Compound  Functional  Remark  Result
amorphous Hf63Si31Al6 oxide  r2SCAN+rVV10  a learned potential made the glass  dens. 6.741 g cm⁻³; Young's modulus of elasticity 109.200 GPa; average cation CN 5.390; average bond length 1.980 Å; formation energy -3.430 eV/atom
amorphous 57.1SnO2–25.7Ga2O3–17.1Al2O3 (mol%)  r2SCAN+rVV10  a learned potential made the glass  mass density ρm 5.49 g cm⁻³